DFT results

Calculations on Ba$_3$RuO$_5$ (space group Immm, no. 71) with DFT-PBEsol yield a magnetization M of 0.1 μB/atom. With DFT (r2SCAN), we obtain for Cd$_3$STe$_2$ (space group Imm2, no. 44) a G$_{VRH}$ of 15.13 GPa, a Hill Young's modulus E$_H$ of 40.91 GPa, a Poisson's ratio ν$_H$ in the Hill approximation of 0.352, an isotropic aggregate V$_P$ of 3.486 km/s and a speed of sound (shear waves, polycrystal) of 1.665 km/s. Calculations on CaTlO$_6$I (space group P312, no. 149) with DFT (r2SCAN) yield an elastic modulus C$_{33}$ of 99.71 GPa, an elastic modulus C$_{44}$ of 37.20 GPa, a Poisson's ratio ν$_H$ in the Hill approximation of 0.310, an isotropic aggregate V$_P$ of 4.920 km/s, a speed of sound (shear waves, polycrystal) of 2.579 km/s and an elastic-constant Debye temperature T$_D$ of 355.2 K. With DFT-PBEsol, we obtain for rhombohedral TiAlO3 (space group R-3) (+0.5% (0001) biaxial strain) a mean atomic volume of 10 Å³ per atom. Calculations on BeCu$_2$GeS$_4$ (space group I$\bar{4}$, no. 82) with hybrid DFT (HSE06) yield a formation energy per atom of -0.6 eV per atom. With hybrid DFT (HSE06), we obtain for Ni$_2$AgCu$_5$ (space group Pmm2, no. 25) (-3% uniaxial deformation along [100], cell otherwise fixed) an average DOS within approximately ±0.2 eV of the Fermi level of 0.307 states/eV per atom, an E(ε) − E(0) of 8.158 meV/atom and a uniaxial stress σ (positive in tension) of -7.175 GPa. Calculations on ordered Mg$_{0.5}$Zn$_{0.375}$Cd$_{0.125}$Se (space group C2, no. 5) with hybrid DFT (HSE06) yield an average distance from the Se site to its 4 nearest neighbors of 2.547 Å. With MVS, we obtain for PF3 (space group P63) (at 4 GPa) a theoretical energy gap of 6.6 eV. Calculations on NiCu$_2$Mn$_2$O$_6$ (space group R3, no. 146) with DFT-PBEsol yield a magnetization M of 0.2 μB/atom. With DFT-PBEsol, we obtain for ScAs (space group P6$_3$/mmc, no. 194) an elastic modulus C$_{13}$ of 56.43 GPa, an elastic modulus C$_{33}$ of 199.4 GPa, an elastic modulus C$_{44}$ of 74.78 GPa, a Poisson's ratio ν$_H$ in the Hill approximation of 0.238, an isotropic aggregate V$_P$ of 5.888 km/s and a speed of sound (shear waves, polycrystal) of 3.453 km/s. With DFT (r2SCAN), we obtain for RbCuWO$_4$ (space group I$\bar{4}$, no. 82) a mean atomic volume of 19 Å³ per atom. With MACE-MPA-0 (machine-learned potential), we obtain for ordered Cd$_{0.125}$Zn$_{0.875}$Te (space group R3m, no. 160) an elastic modulus C$_{44}$ of 16.03 GPa, a Poisson's ratio ν$_H$ in the Hill approximation of 0.313, an isotropic aggregate V$_P$ of 3.582 km/s, a speed of sound (shear waves, polycrystal) of 1.868 km/s and an elastic-constant Debye temperature T$_D$ of 198.7 K.